Calculated properties

Calculations on a C atom (in C2H5; bonded to 3 H and C) of reacted GaEt3 (split into C4H10Ga (on O) and C2H5 (on Si)) on dried a-SiO2 slab with a free OH coverage of 1.4 nm⁻² and strained Si exposed at the surface (θ = 0.69 nm⁻²) with r²SCAN ΔSCF on r²SCAN+rVV10 geometries (remark: its lab check passed, but had no case like this; one small patch, and a learned potential made the glass; the surface is metastable, as it has a lower form; other products may be lower) yield a core-level C 1s binding energy (from the vacuum level of the adsorbate-free surface, calibrated to one measured line) of 290.87 eV.
Calculations on a C atom (bonded to 2 H, C and Si) of intact adsorbed Si(nPr)Cl3 on clean Ru(0001) surface (θ = 0.99 nm⁻²) with PBEsol ΔSCF on r²SCAN+rVV10 geometries (remark: its lab check passed, but had no case like this; at best metastable, as a reacted form is lower) yield a core-level C 1s binding energy (from the Fermi level, calibrated to one measured line) of 284.50 eV.
Calculations on a C atom (bonded to 3 H and N; one of 8 alike) of intact adsorbed Hf(NMe2)4 on Mo(110), with half a layer of O in threefold hollows (2×1) (coverage 0.89 per nm²) with RPBE ΔSCF on r²SCAN+rVV10 geometries (remark: its lab check passed, but had no case like this; partly dissociated, with a bond stretched by over 18%; at best metastable, as a reacted form is lower; the hole is probably overscreened in this small cell; a charge-transfer final state, so the main line may lie higher) yield a core-level C 1s binding energy (from the Fermi level, calibrated to one measured line) of 286.16 eV.